First-principles data

pristine am-InGaZnO4 surface, surface Zn atom (bonded to 4 O; 1.8 Å below the adsorbate-free surface's top heavy atom) beside reacted GaEt3 (split into C4H10Ga (on O) and C2H5 (on Ga)), adsorbed at a surface density of 0.86 × 10¹⁴ per cm² / r2SCAN on r2SCAN+rVV10 geometries (remark: one small patch, and a learned potential made the glass; other products may be lower) / Bader charge of Zn (ground state): 1.31 e / Bader charge of Zn (with the core hole, counting its charge): 1.89 e